{"formula": "Sn2SSe3", "sg": "C2/m, No. 12", "case": "C2/m-type order, 46% pairs of dissimilar atoms", "xc": "SevenNet-l3i5+D3(BJ) (machine-learned potential)", "highest Gamma-point phonon wavenumber of the calculated cell [cm⁻¹]": 335.8, "E − E(Cm order, 50% unlike pairs) [meV/atom]": 0.433}
{"formula": "L12 Ga3Sc", "sg": "Pm-3m, No. 221", "xc": "MACE-MPA-0 (machine-learned potential)", "highest Gamma-point phonon wavenumber of the calculated cell [cm⁻¹]": 244.7}
{"formula": "NaLi2Ba3SbBi2", "sg": "Cm, No. 8", "xc": "SevenNet-l3i5 (machine-learned potential)", "highest Gamma-point phonon wavenumber of the calculated cell [cm⁻¹]": 233.8, "energy per atom referenced to the Amm2 atomic arrangement [meV/atom]": 2.394}
{"formula": "Ni2Rh4WTa", "sg": "P1, No. 1", "xc": "PET-OMat-S (machine-learned potential)", "highest Gamma-point phonon wavenumber of the calculated cell [cm⁻¹]": 267.1, "energy per atom referenced to the Amm2 atomic arrangement [meV/atom]": 3.028}
{"formula": "BiVLuO", "sg": "Pmma, No. 51", "xc": "SevenNet-l3i5 (machine-learned potential)", "remark": "doubtful: it relaxed to a cell whose proportions differ from the given one's by over 8%", "highest Gamma-point phonon wavenumber of the calculated cell [cm⁻¹]": 521.7}
{"formula": "HfTl2MgTe4", "sg": "P4_2/mcm, No. 132", "xc": "PET-OMAD-S (machine-learned potential)", "highest Gamma-point phonon wavenumber of the calculated cell [cm⁻¹]": 243.7, "energy per atom referenced to the I-42m atomic arrangement [meV/atom]": 70.80}
{"formula": "RhW", "sg": "Amm2, No. 38", "xc": "MACE-MPA-0 (machine-learned potential)", "highest Gamma-point phonon wavenumber of the calculated cell [cm⁻¹]": 193.1}
{"formula": "SnIrZrLi", "sg": "P-43m, No. 215", "xc": "PET-OMAD-S (machine-learned potential)", "highest Gamma-point phonon wavenumber of the calculated cell [cm⁻¹]": 439.6, "energy per atom referenced to the F-43m atomic arrangement [meV/atom]": 223.1}